Q: What does the study of a defect (r²SCAN+rVV10, against HSE06's band edges) give for interstitial O in Cs2In2Sb3 [P21/c]?
A: The formation energy of the defect with the Fermi level at mid-gap, under growth conditions that favour it is 0.58 eV and the energy to form the interstitial from its elemental reservoir at a mid-gap Fermi level is -2.24 eV.